| crystal | system | method | remark | result |
|---|---|---|---|---|
| a perfect crystal of fcc Cu | pulled normal to (310) at 0 K with the lateral lattice held and no shear, in its smallest cell, which allows no slip, tension positive | RPBE | - | axial stress at an applied strain of 33.75% 18.2 GPa; axial stress at an applied strain of 34.5% 18.2 GPa; axial stress at an applied strain of 36% 18.1 GPa; axial stress at an applied strain of 39% 18.0 GPa; axial stress at an applied strain of 42% 17.7 GPa |
| interstitial N at the Σ3 (111)[1-10] symmetric tilt grain boundary in bcc Mo | one N atom per 0.17 nm² of boundary, pulled along its normal at 0 K with the lateral lattice held, 30-site bicrystal 4.5 Å across at its narrowest with boundaries 14 Å apart, strain counted from the clean bicrystal's length, tension positive | GGA-PBEsol | a rearranged structure's, as it has already given way in part | axial stress at an applied strain of 15% 31.0 GPa; axial stress at an applied strain of 18% 34.5 GPa; axial stress at an applied strain of 21% 37.1 GPa |